Task: estimate the B3LYP result for ordered Ba$_{0.5}$Sr$_{0.5}$BrI (space group Imma).
Answer: calculated VBM–CBM gap 5.1 eV